Computed values

M08-SO run on AlB2N3 (P63/m) finished: calculated smallest direct gap = 6.648 eV
GGA-PBEsol run on TaNi7 (C2/m) finished: reflectance at 589 nm = 62.28 %, refractive index at 589 nm = 3.127, extinction coefficient at 589 nm = 4.016, refractive index at 193 nm = 1.039, extinction coefficient at 193 nm = 2.058
vdW-DF2 run on ordered AgSn0.5Ge0.5Te2 (Fmm2) finished: density of states within about 0.2 eV of the Fermi level = 0.324 states/eV per atom
PBEsol+SOC run on CePt2Zn3 (P6/mmm) finished: density of states within about 0.2 eV of the Fermi level = 1.456 states/eV per atom, largest spin moment on one atom = 0.240 μB, largest orbital moment on one atom, in size = 0.121 μB
r²SCAN run on CaMgAg4Si2S8 (Amm2) finished: formation energy = -0.84 eV/atom
WC run on Ti5Pd (P4/mmm) finished: calculated band gap = 0.00 eV
HSE run on Sc4Co2Cu (R-3m) finished: density of states within about 0.2 eV of the Fermi level = 0.466 states/eV per atom
r²SCAN run on ordered ZnS0.5Se0.5 (Cm) finished: lattice constant a = 14.48 Å, lattice constant b = 3.904 Å, lattice constant c = 6.756 Å, density = 4.754 g/cm³, mean distance to the nearest neighbour = 2.367 Å, β of the conventional cell = 117.8 °